{"compound": "Zn/AlGaAs2(001)", "method": "r²SCAN with HSE06 band edges", "remark": "this method failed a lab check: a barrier's change between two contacts on one III–V crystal; this method failed a lab check: a barrier's change between two nitrides or other such compounds on Si or Ge", "electron barrier [eV]": 1.13, "hole barrier [eV]": 0.61}
{"compound": "tetragonal CuGaTe2(110) on top of cubic InP(110)", "method": "r²SCAN+rVV10", "remark": "this method missed its lab check", "conduction offset (film less substrate) [eV]": 0.41}
{"compound": "F as an interstitial at the interface of PtSi(110) on Si0.5Ge0.5(111)", "system": "0.63×10¹⁴ per cm²", "method": "r²SCAN", "remark": "another sort of site lies lower; an idealized interface; this method failed its lab check", "segregation energy (from the interior of Si0.5Ge0.5) [eV]": -1.13, "segregation energy (from the interior of PtSi) [eV]": -2.63}
{"compound": "trigonal Te(10-10) on top of rhombohedral Ba2BiSbO6(11-20)", "method": "r²SCAN+rVV10", "work of separation [J/m²]": 0.38, "shortest distance across [Å]": 2.42, "interface dipole [eV]": 0.29}